rev-vdW-DF2//r2SCAN+rVV10 run on a-SiO2 with a surface OH coverage of 4.1 per nm², reaction O-H* + AlCl3 → O-AlCl2* + HCl, slab cell with a surface area of 1.45 nm² (remark: r2SCAN+rVV10 missed its lab check on barriers; one patch of a glass that a learned potential made; the slab has a lower form) finished: transition-state energy (relative to the separated reactants) = -0.98 eV
rev-vdW-DF2//r2SCAN+rVV10 run on a-Al2O3 with a surface OH coverage of 7.2 per nm², reaction [C2H2N3]H* + MoCl5 → [C2H2N3]MoCl4* + HCl at a full inhibitor layer of 1,2,4-triazole (bound by triazole + OH* → C2H2N3* + H2O; 2.7 per nm²), slab cell with a surface area of 1.11 nm² (remark: not checked against measurements; one patch of a glass that a learned potential made; the slab has a lower form) finished: transition-state energy (relative to the separated reactants) = 1.25 eV, activation barrier (from the adsorbed state) = 2.78 eV, reaction energy (from the separated reactants to the separated products) = 0.93 eV